DFT results

When HfRuBi (111) in No. 216 is calculated with r2SCAN, the surface energy is 1.34 J/m². When the (103) surface of Hf4RhCu in P4/mmm is calculated with r2SCAN+rVV10, the surface energy is 2.12 J/m². When Tb16WP15 (411) in No. 229 is calculated with r2SCAN, the surface energy is 1.08 J/m². We ran r2SCAN on Ag16Cu8PtO4(PO4)7 (012) in No. 1 and found that its surface energy is 0.46 J/m². We ran r2SCAN on NiTi2O5 (001) in No. 63 and found that its surface energy is 0.97 J/m². We ran r2SCAN+U on NiAs2O4 (110) in No. 135 and found that its surface energy is 0.36 J/m². When Li2(BF4)F (110) in No. 15 is calculated with r2SCAN, the surface energy is 0.26 J/m². We ran r2SCAN on the (10-11) surface of AlZr3N2 in P63/mmc and found that its surface energy is 1.83 J/m². When CuHg2Te3 (010) in No. 44 is calculated with r2SCAN, the surface energy is 0.23 J/m². We ran r2SCAN on LiNbN2 (010) in No. 62 and found that its surface energy is 0.73 J/m². When Cs2Sb3Te6 (111) in No. 12 is calculated with r2SCAN+rVV10, the surface energy is 0.23 J/m². When the (100) surface of Mg2MnNb2O8 in C2/c is calculated with r2SCAN+U, the surface energy is 1.07 J/m². When Y5Mo2O12 (11-1) in No. 12 is calculated with r2SCAN, the surface energy is 1.28 J/m². We ran r2SCAN+rVV10 on niobium(II) sulfide (10-10) in No. 187 and found that its surface energy is 1.51 J/m². When ordered HgTe0.25Se0.75 (110) in No. 31 is calculated with r2SCAN (remark: perhaps lowered by a distortion), the surface energy is 0.13 J/m². When Bi3SbTe6 (10-17) in No. 160 is calculated with r2SCAN (remark: may be polar), the surface energy is 0.34 J/m². We ran r2SCAN on the (01-12) surface of Nb3Mo3Al2 in R32 and found that its surface energy is 2.63 J/m². We ran r2SCAN on double perovskite Ca2ZnWO6 (011) and found that its surface energy is 1.09 J/m². We ran r2SCAN on ordered Zr0.75Ti0.25GeO3 (010) in No. 6 and found that its surface energy is 0.66 J/m². When BiIn3S6 (30-1) in No. 11 is calculated with r2SCAN+rVV10, the surface energy is 0.44 J/m². We ran r2SCAN on ordered Mg0.0625Hg0.4375Zn0.5S (2-15) in No. 1 and found that its surface energy is 0.34 J/m². When the (010) surface of CsSrI3 in Cmcm is calculated with r2SCAN, the surface energy is 0.20 J/m². We ran r2SCAN on BaLa2O2 (001) in No. 139 and found that its surface energy is 0.39 J/m². When Bi2In4S9 (100) in No. 11 is calculated with r2SCAN+rVV10, the surface energy is 0.49 J/m². We ran r2SCAN+rVV10 on the (110) surface of ZnIn2Te4 in I-4 (remark: may be polar) and found that its surface energy is 0.54 J/m². We ran r2SCAN on Zr2Zn2In (021) in No. 65 and found that its surface energy is 1.74 J/m². We ran r2SCAN+rVV10 on the (211) surface of CuZnAuSnS4 in I-4 and found that its surface energy is 0.54 J/m². We ran r2SCAN on Zr2CuGa3 (111) in No. 8 and found that its surface energy is 1.59 J/m². We ran PBEsol on Ti9C2N4 (10-13) in No. 165 and found that its surface energy is 2.62 J/m². When CaIrIn2 (041) in No. 63 is calculated with r2SCAN, the surface energy is 1.00 J/m². We ran r2SCAN on Ti4CuN2 (001) in No. 63 and found that its surface energy is 2.44 J/m². We ran r2SCAN on YRh5 (10-11) in No. 191 and found that its surface energy is 1.98 J/m².